DFT results

PBE0-D3(BJ)//ωB97X-D3(BJ) run on gaseous Mo(NtBu)Me⁺, triplet, cation of: (tert-butylimido)(methyl)molybdenum (remark: the singlet is spin-contaminated, so the true gap is probably about twice this) finished: S–T gap E_singlet − E_triplet (without ZPVE) = 0.40 eV
B2GP-PLYP-D3(BJ)//ωB97X-D3(BJ) run on gaseous Nb(NtBu)H2⁻, triplet, anion of: (tert-butylimido)dihydridoniobium (remark: the singlet is spin-contaminated, so the true gap is probably about twice this) finished: S–T gap E_singlet − E_triplet (without ZPVE) = 0.17 eV
ωB97M-V//ωB97X-D3(BJ) run on gaseous SbO2⁺, triplet, cation of: antimony dioxide (remark: the singlet is spin-contaminated, so the true gap is probably about twice this; a ground state's spin is unsure) finished: S–T gap E_singlet − E_triplet (without ZPVE) = 0.06 eV
r2SCAN-D4//ωB97X-D3(BJ) run on gaseous Rh(CO)⁺, triplet, cation of: carbonylrhodium (remark: the singlet is spin-contaminated, so the true gap is probably about twice this) finished: S–T gap E_singlet − E_triplet (without ZPVE) = 0.33 eV
B2GP-PLYP-D3(BJ)//ωB97X-D3(BJ) run on gaseous RhO(OH), name: hydroxooxorhodium (remark: the singlet is spin-contaminated, so the true gap is probably about twice this) finished: S–T gap E_singlet − E_triplet (without ZPVE) = 0.33 eV
PBE0-D3(BJ)//ωB97X-D3(BJ) run on gaseous HfCp2, name: bis(cyclopentadienyl)hafnium (remark: the singlet is spin-contaminated, so the true gap is probably about twice this; a ground state's spin is unsure) finished: S–T gap E_singlet − E_triplet (without ZPVE) = 0.10 eV
r2SCAN-D4//ωB97X-D3(BJ) run on gaseous Se(SiH3)⁺, triplet, cation of: (silyl)selenium (remark: the singlet is spin-contaminated, so the true gap is probably about twice this) finished: S–T gap E_singlet − E_triplet (without ZPVE) = 0.35 eV
B2GP-PLYP-D3(BJ)//ωB97X-D3(BJ) run on gaseous Rh(CO)(N2)⁺, triplet, cation of: carbonyl(dinitrogen)rhodium (remark: the singlet is spin-contaminated, so the true gap may differ much) finished: S–T gap E_singlet − E_triplet (without ZPVE) = 0.24 eV
r2SCAN-D4//ωB97X-D3(BJ) run on gaseous MoCl2(OMe)⁺, triplet, cation of: dichloro(methoxo)molybdenum (remark: the singlet is spin-contaminated, so the true gap is probably about twice this) finished: S–T gap E_singlet − E_triplet (without ZPVE) = 0.21 eV
PBE0-D3(BJ)//ωB97X-D3(BJ) run on gaseous Ge(NH2)⁻, triplet, anion of: amidogermanium (remark: the singlet is spin-contaminated, so the true gap is probably about twice this) finished: S–T gap E_singlet − E_triplet (without ZPVE) = 0.18 eV
r2SCAN-D4//ωB97X-D3(BJ) run on gaseous ZrI2, name: zirconium diiodide (remark: the singlet is spin-contaminated, so the true gap is probably about twice this) finished: S–T gap E_singlet − E_triplet (without ZPVE) = 0.19 eV
PBE0-D3(BJ)//ωB97X-D3(BJ) run on gaseous RhOF, name: fluorooxorhodium (remark: the singlet is spin-contaminated, so the true gap is probably about twice this) finished: S–T gap E_singlet − E_triplet (without ZPVE) = 0.19 eV
B2GP-PLYP-D3(BJ)//ωB97X-D3(BJ) run on gaseous Mo(cod), name: (1,5-cyclooctadiene)molybdenum (remark: the singlet is spin-contaminated, so the true gap is probably about twice this) finished: S–T gap E_singlet − E_triplet (without ZPVE) = 0.22 eV
ωB97M-V//ωB97X-D3(BJ) run on gaseous V(NMe2)3, name: tris(dimethylamido)vanadium (remark: the singlet is spin-contaminated, so the true gap is probably about twice this) finished: S–T gap E_singlet − E_triplet (without ZPVE) = 0.44 eV
r2SCAN-D4//ωB97X-D3(BJ) run on gaseous Nb(NtBu)(OH), name: (tert-butylimido)(hydroxo)niobium (remark: the singlet is spin-contaminated, so the true gap may differ much; a ground state's spin is unsure) finished: S–T gap E_singlet − E_triplet (without ZPVE) = 0.13 eV
PBE0-D3(BJ)//ωB97X-D3(BJ) run on gaseous TiCpH2⁻, triplet, anion of: (cyclopentadienyl)dihydridotitanium (remark: the singlet is spin-contaminated, so the true gap is probably about twice this) finished: S–T gap E_singlet − E_triplet (without ZPVE) = 0.30 eV
B2GP-PLYP-D3(BJ)//ωB97X-D3(BJ) run on gaseous MoCp(NH2), name: amido(cyclopentadienyl)molybdenum (remark: the singlet is spin-contaminated, so the true gap is probably about twice this) finished: S–T gap E_singlet − E_triplet (without ZPVE) = 0.23 eV
PBE0-D3(BJ)//ωB97X-D3(BJ) run on gaseous Si(NEt2)⁻, triplet, anion of: (diethylamido)silicon (remark: the singlet is spin-contaminated, so the true gap may differ much; a ground state's spin is unsure; more diffuse functions might bind the anion more) finished: S–T gap E_singlet − E_triplet (without ZPVE) = 0.08 eV
PBE0-D3(BJ)//ωB97X-D3(BJ) run on gaseous SeCl⁺, triplet, cation of: selenium monochloride (remark: the singlet is spin-contaminated, so the true gap is probably about twice this) finished: S–T gap E_singlet − E_triplet (without ZPVE) = 0.32 eV
B2GP-PLYP-D3(BJ)//ωB97X-D3(BJ) run on gaseous RuF2(CO), name: carbonyldifluororuthenium (remark: the singlet is spin-contaminated, so the true gap may differ much) finished: S–T gap E_singlet − E_triplet (without ZPVE) = 0.28 eV
r2SCAN-D4//ωB97X-D3(BJ) run on gaseous Nb(O)H2⁺, triplet, rearranged, cation of: dihydridooxoniobium (remark: a ground state's spin is unsure) finished: S–T gap E_singlet − E_triplet (without ZPVE) = 0.17 eV
ωB97M-V//ωB97X-D3(BJ) run on gaseous MoO(NH2)⁻, triplet, anion of: amidooxomolybdenum (remark: the singlet is spin-contaminated, so the true gap is probably about twice this) finished: S–T gap E_singlet − E_triplet (without ZPVE) = 0.38 eV
ωB97M-V//ωB97X-D3(BJ) run on gaseous RhOBr2⁺, triplet, cation of: dibromooxorhodium (remark: the singlet is spin-contaminated, so the true gap is probably about twice this) finished: S–T gap E_singlet − E_triplet (without ZPVE) = 0.13 eV
ωB97M-V//ωB97X-D3(BJ) run on gaseous W(NH2)3⁻, triplet, anion of: triamidotungsten (remark: the singlet is spin-contaminated, so the true gap is probably about twice this) finished: S–T gap E_singlet − E_triplet (without ZPVE) = 0.42 eV
PBE0-D3(BJ)//ωB97X-D3(BJ) run on gaseous FeCpMe(CO), name: carbonyl(cyclopentadienyl)(methyl)iron (remark: the singlet is spin-contaminated, so the true gap is probably about twice this) finished: S–T gap E_singlet − E_triplet (without ZPVE) = 0.41 eV
PBE0-D3(BJ)//ωB97X-D3(BJ) run on gaseous Nb(NtBu)(NEt2), name: (tert-butylimido)(diethylamido)niobium (remark: the singlet is spin-contaminated, so the true gap may differ much; a ground state's spin is unsure) finished: S–T gap E_singlet − E_triplet (without ZPVE) = 0.16 eV
PBE0-D3(BJ)//ωB97X-D3(BJ) run on gaseous NiHI, name: hydridoiodonickel (remark: the singlet is spin-contaminated, so the true gap may differ much) finished: S–T gap E_singlet − E_triplet (without ZPVE) = 0.50 eV
B2GP-PLYP-D3(BJ)//ωB97X-D3(BJ) run on gaseous TaF(NH2)⁻, triplet, anion of: amidofluorotantalum (remark: the singlet is spin-contaminated, so the true gap is probably about twice this; a ground state's spin is unsure) finished: S–T gap E_singlet − E_triplet (without ZPVE) = 0.20 eV
r2SCAN-D4//ωB97X-D3(BJ) run on gaseous TiCl2(NH3), name: amminedichlorotitanium (remark: the singlet is spin-contaminated, so the true gap is probably about twice this) finished: S–T gap E_singlet − E_triplet (without ZPVE) = 0.33 eV
ωB97M-V//ωB97X-D3(BJ) run on gaseous Ti(SH)⁺, triplet, cation of: (sulfanyl)titanium (remark: the singlet is spin-contaminated, so the true gap is probably about twice this) finished: S–T gap E_singlet − E_triplet (without ZPVE) = 0.44 eV
r2SCAN-D4//ωB97X-D3(BJ) run on gaseous RhBr2⁻, triplet, anion of: rhodium dibromide (remark: the singlet is spin-contaminated, so the true gap is probably about twice this) finished: S–T gap E_singlet − E_triplet (without ZPVE) = 0.52 eV
B2GP-PLYP-D3(BJ)//ωB97X-D3(BJ) run on gaseous Ir(CO)⁺, triplet, cation of: carbonyliridium (remark: the singlet is spin-contaminated, so the true gap is probably about twice this) finished: S–T gap E_singlet − E_triplet (without ZPVE) = 0.24 eV